We ran r2SCAN on tetragonal Al<sub>2</sub>GaY (No. 123) and found that its average volume per atom is 19.0 Å³ per atom.
When orthorhombic CrFKMgO<sub>4</sub> (No. 33) is calculated with r2SCAN, the average volume per atom is 15.4 Å³ per atom.